DFT results

According to DFT-HSE06, C1 Pd3 Pu1 (Pm-3m, No. 221) has a net magnetic moment μ of 1.02 Bohr magnetons per atom.
According to EV93, Ni1 O6 Sr2 U1 (Fm-3m, No. 225) has a net magnetic moment μ of 0.20 Bohr magnetons per atom.
According to DFT-HSE06, Fe1 Ir3 (Cmcm, No. 63) ((001) plane strained biaxially by +2%, remaining dimensions unchanged) has a net magnetic moment μ of 0.00 Bohr magnetons per atom.
At the rVV10 level, CrI2 (Cmc21) shows a net magnetic moment μ of 1.33 Bohr magnetons per atom.
At the DFT-HSE06 level, ReVS2Se2 (P-6m2) (on the lattice of ZrVS2Se2) shows a net magnetic moment μ of 0.32 Bohr magnetons per atom.
At the DFT-PBEsol level, Al1 Cu1 Fe4 Te8 (P-42m, No. 111) (remark: not the ground state) shows a net magnetic moment μ of 0.77 Bohr magnetons per atom.
At the TM level, Hf1 S3 Te1 V1 (P3m1, No. 156) (biaxially strained by +3% in the (0001) plane) shows a net magnetic moment μ of 0.19 Bohr magnetons per atom.
At the DFT-HSE06 level, F4 Mn1 Zn1 (P-1, No. 2) (remark: not the ground state) shows a net magnetic moment μ of 0.83 Bohr magnetons per atom.
According to DFT-r2SCAN, Cd1 Mn1 Se2 (Cm, No. 8) (biaxially strained by +0.8% in the (001) plane) has a net magnetic moment μ of 0.00 Bohr magnetons per atom.
At the DFT (LDA) level, Co2 Ge1 Ni2 Si1 (P4mm, No. 99) shows a net magnetic moment μ of 0.00 Bohr magnetons per atom.
According to PBEsol+SOC, F4 Fe1 (I-42m, No. 121) has a net magnetic moment μ of 0.80 Bohr magnetons per atom.
According to DFT-PBEsol, Fe1 In2 S4 (I-4, No. 82) (biaxially strained by -0.5% in the (110) plane) has a net magnetic moment μ of 0.57 Bohr magnetons per atom.
According to DFT-r2SCAN, Nb3CoFe2 (P4/mmm) has a net magnetic moment μ of 0.69 Bohr magnetons per atom.
At the r2SCAN+D3(BJ) level, Re1 S4 Se2 Ta2 (P3m1, No. 156) (remark: doubtful: the run may have ended in a false, metastable or unconverged electronic or spin state) shows a net magnetic moment μ of 0.06 Bohr magnetons per atom.
At the HSEsol level, Sr2NiWO6 (I4/m) shows a net magnetic moment μ of 0.20 Bohr magnetons per atom.
At the r2SCAN+SOC level, As1 Mn1 Na1 O4 (I-4, No. 82) shows a net magnetic moment μ of 0.71 Bohr magnetons per atom.
According to PBEsol+SOC, C14H20MnN2O10 (P-1, No. 2) has a net magnetic moment μ of 0.11 Bohr magnetons per atom.
At the DFT-PBEsol level, Fe5 In1 (P-3m1, No. 164) shows a net magnetic moment μ of 1.91 Bohr magnetons per atom.
According to rVV10, Br3 Fe1 (R-3, No. 148) (P = 0.5 GPa) has a net magnetic moment μ of 0.00 Bohr magnetons per atom.
According to DFT-r2SCAN, UFeS3 (Cmcm) (remark: doubtful: the cell isn't fully relaxed) has a net magnetic moment μ of 1.20 Bohr magnetons per atom.
According to DFT-PBEsol, Ga1 Mn2 Nb1 (Fm-3m, No. 225) (spins antiparallel between neighbouring (111) planes) has a net magnetic moment μ of 0.00 Bohr magnetons per atom.
According to DFT-HSE06, Fe2 Pd2 Pt3 (C2/m, No. 12) (in the unit cell of Fe2Pt3Ni2) has a net magnetic moment μ of 1.20 Bohr magnetons per atom.
At the vdW-DF-cx+SOC level, AuCu3-type PuAl3 (biaxially strained by +3% in the (001) plane) shows a net magnetic moment μ of 0.00 Bohr magnetons per atom.
At the r2SCAN+rVV10 level, CoCu4In (F-43m) (+1.6% biaxial strain in the (001) plane) (remark: doubtful: the cells may be in different spin or electronic states, so their differences needn't come from the stated change) shows a net magnetic moment μ of 0.33 Bohr magnetons per atom.